monoclinic HfO2 in P21/c, Ba on Hf's site, net spin 1 μB at charge -1 and 0 μB at charge -2
functional: DFT-HSE06
remark: one charge is never the lowest (negative U); such values missed their lab check
full width at half maximum of the emission band at 0 K for electron capture at charge -1: 0.56 eV

β-Si<sub>3</sub>N<sub>4</sub>, Bi substitutional on Si (BiSi), M<sub>tot</sub> = 0 μ_B at q = -1, M<sub>tot</sub> = 1 μ_B at q = -2
functional: DFT-HSE06
remark: it has rearranged away from the named sites; such values missed their lab check
photoluminescence linewidth at 0 K for recombination of a valence-band hole with the defect in charge state -2: 0.51 eV

diamond cubic Si in Fd-3m, Ni–Zn complex (Ni<sub>i</sub>–Zn<sub>Si</sub>), M<sub>tot</sub> = 2 μ_B at q = 0, M<sub>tot</sub> = 1 μ_B at q = -1
functional: DD-r2SCAN
remark: the spin is unsure; such values missed their lab check
full width at half maximum of the emission band at 0 K for electron capture at charge 0: 0.09 eV
photoluminescence linewidth at 0 K for recombination of a valence-band hole with the defect in charge state -1: 0.09 eV

4H-SiC, vacancy–O complex (VSi–OC), hk pair with h on the C sublattice and k on the Si sublattice, net magnetic moment 2 μB when the charge is 0 and 1 μB when it is -1
functional: DD-r2SCAN
remark: such values missed their lab check
full width at half maximum of the emission band at 0 K for electron capture at charge 0: 0.37 eV
photoluminescence linewidth at 0 K for recombination of a valence-band hole with the defect in charge state -1: 0.38 eV